La2SeS3 (Pc) | HSE06 | density: 5.291 g/cm³ | mean distance to the nearest neighbour: 2.693 Å | lattice constant a: 8.282 Å | lattice constant b: 4.149 Å | lattice constant c: 8.274 Å | β of the conventional cell: 90.19 °
Mg6S5Se (R3) | HSE06 | density: 2.298 g/cm³ | mean distance to the nearest neighbour: 2.458 Å | lattice constant a: 7.028 Å | lattice constant c: 19.52 Å | mean distance from Mg to its 4 nearest neighbours: 2.471 Å
BaSr3S4 (P63/mmc) | HSE06 | density: 3.804 g/cm³ | mean distance to the nearest neighbour: 3.070 Å | lattice constant a: 8.453 Å | lattice constant c: 7.456 Å | mean distance from Ba to its 6 nearest neighbours: 3.071 Å | mean distance from Sr to its 6 nearest neighbours: 3.071 Å
CrCuMn2O4F4 (Immm) | r2SCAN+rVV10 | density: 4.796 g/cm³ | mean distance to the nearest neighbour: 1.900 Å | lattice constant a: 5.985 Å | lattice constant b: 6.074 Å | lattice constant c: 6.961 Å | mean distance from Cu to its 4 nearest neighbours: 1.927 Å
hexagonal Sc3Zr3MnBiSb (P-6, #174) | r2SCAN | density: 6.350 g/cm³ | mean distance to the nearest neighbour: 2.892 Å | lattice constant a: 7.731 Å | lattice constant c: 4.013 Å | mean distance from Sb to its 9 nearest neighbours: 3.060 Å | mean distance from Bi to its 9 nearest neighbours: 3.116 Å
SrMgBi2 (I4/mmm) | PBEsol | density: 7.130 g/cm³ | mean distance to the nearest neighbour: 3.174 Å | mean distance from Sr to its 12 nearest neighbours: 3.650 Å
monoclinic Ti3Si2Ge4 (C2, #5) | r2SCAN | density: 5.958 g/cm³ | mean distance to the nearest neighbour: 2.620 Å | lattice constant a: 4.845 Å | lattice constant b: 8.399 Å | lattice constant c: 6.716 Å | β of the conventional cell: 90.03 °
monoclinic Sr2MoAgO6 (C2/m, #12) | r2SCAN | density: 5.751 g/cm³ | mean distance to the nearest neighbour: 2.047 Å | lattice constant a: 10.21 Å | lattice constant b: 5.562 Å | lattice constant c: 5.648 Å | β of the conventional cell: 121.2 °
monoclinic Fe4SeS5 (C2, #5) | PBEsol | density: 5.674 g/cm³ | mean distance to the nearest neighbour: 2.212 Å | lattice constant a: 9.789 Å | lattice constant b: 5.806 Å | lattice constant c: 5.752 Å | β of the conventional cell: 124.1 °
orthorhombic SrPbCuO2F2 (Cmcm, #63) | r2SCAN | density: 6.896 g/cm³ | mean distance to the nearest neighbour: 2.265 Å | lattice constant a: 5.618 Å | lattice constant b: 13.10 Å | lattice constant c: 5.604 Å | mean distance from Sr to its 8 nearest neighbours: 2.563 Å
orthorhombic RuPd2Ni3GeSi2 (Amm2, #38) | r2SCAN | density: 9.058 g/cm³ | mean distance to the nearest neighbour: 2.348 Å | lattice constant a: 3.675 Å | lattice constant b: 10.06 Å | lattice constant c: 6.136 Å | mean distance from Pd to its 11 nearest neighbours: 2.690 Å
Ca6Ir6AlGa2 (Immm) | r2SCAN | density: 8.438 g/cm³ | mean distance to the nearest neighbour: 2.718 Å | lattice constant a: 5.695 Å | lattice constant b: 8.984 Å | lattice constant c: 12.00 Å | mean distance from Ga to its 4 nearest neighbours: 2.541 Å
monoclinic CsTaAsPO8 (Cm, #8) | HSE06 | density: 4.233 g/cm³ | mean distance to the nearest neighbour: 1.755 Å | lattice constant a: 8.841 Å | lattice constant b: 5.349 Å | lattice constant c: 9.100 Å | β of the conventional cell: 93.03 °
NiPt3Ge2 (Pmc21) | r2SCAN | density: 14.56 g/cm³ | mean distance to the nearest neighbour: 2.428 Å | lattice constant a: 3.418 Å | lattice constant b: 7.967 Å | lattice constant c: 6.611 Å | mean distance from Ni to its 11 nearest neighbours: 2.758 Å
monoclinic TiZr2TaSe8 (P2/m, #10) | r2SCAN+D3(BJ) | density: 6.092 g/cm³ | mean distance to the nearest neighbour: 2.630 Å | lattice constant a: 6.329 Å | lattice constant b: 3.653 Å | lattice constant c: 12.30 Å | β of the conventional cell: 90.05 °
tetragonal Al4SnSiTe2 (I-4, #82) | HSE06 | density: 3.752 g/cm³ | mean distance to the nearest neighbour: 2.543 Å | lattice constant a: 6.077 Å | lattice constant c: 12.22 Å | mean distance from Si to its 4 nearest neighbours: 2.443 Å | mean distance from Sn to its 4 nearest neighbours: 2.622 Å
monoclinic SnPtTe4 (P2/m, #10) | PBEsol | density: 8.470 g/cm³ | mean distance to the nearest neighbour: 2.762 Å | mean distance from Pt to its 6 nearest neighbours: 2.722 Å | mean distance from Sn to its 6 nearest neighbours: 2.980 Å
triclinic Ir4Pt4CuNi5 (P-1, #2) | r2SCAN | density: 17.05 g/cm³ | mean distance to the nearest neighbour: 2.564 Å | lattice constant a: 5.379 Å | lattice constant b: 5.873 Å | lattice constant c: 6.976 Å | mean distance from Cu to its 12 nearest neighbours: 2.651 Å
tetragonal Mn2Pd12BiSb (I4/mmm, #139) | r2SCAN | density: 11.25 g/cm³ | mean distance to the nearest neighbour: 2.782 Å | lattice constant a: 5.656 Å | lattice constant c: 15.85 Å | mean distance from Bi to its 12 nearest neighbours: 2.863 Å | mean distance from Sb to its 12 nearest neighbours: 2.841 Å
tetragonal Ba3SrTa4Ir4 (I4mm, #107) | r2SCAN | density: 10.07 g/cm³ | mean distance to the nearest neighbour: 2.896 Å | lattice constant a: 6.424 Å | lattice constant c: 15.92 Å | mean distance from Sr to its 14 nearest neighbours: 3.725 Å | mean distance from Ba to its 14 nearest neighbours: 3.774 Å
rhombohedral Ge2SnN4 (R3m, #160) | PBEsol | density: 6.857 g/cm³ | mean distance to the nearest neighbour: 1.981 Å | lattice constant a: 6.006 Å | lattice constant c: 14.88 Å | mean distance from Sn to its 4 nearest neighbours: 2.079 Å
orthorhombic WTa2Ru5 (Fmm2, #42) | PBEsol | density: 14.85 g/cm³ | mean distance to the nearest neighbour: 2.632 Å | lattice constant a: 5.708 Å | lattice constant b: 8.844 Å | lattice constant c: 9.314 Å | mean distance from Ta to its 12 nearest neighbours: 2.764 Å
triclinic HfTiTe6 (P1, #1) | rVV10 | density: 7.011 g/cm³ | mean distance to the nearest neighbour: 2.892 Å | lattice constant a: 7.162 Å | lattice constant b: 9.798 Å | lattice constant c: 10.87 Å | mean distance from Hf to its 8 nearest neighbours: 3.030 Å
triclinic AgAlSiTe3Se (P1, #1) | HSE06 | density: 5.013 g/cm³ | mean distance to the nearest neighbour: 2.474 Å | lattice constant a: 6.052 Å | lattice constant b: 6.148 Å | lattice constant c: 6.964 Å | mean distance from Te to its 3 nearest neighbours: 2.654 Å